Simulation summary

At the r²SCAN level, DyMo4Tc2Se8 (P-1) (remark: 4f moments left out; the magnetic order is undecided) shows a magnetic moment of 0.03 μB per atom.

At the r²SCAN level, CaCu3Mn2Ru2O12 (C2/m) (remark: the magnetic order is undecided) shows a magnetic moment of 0.15 μB per atom.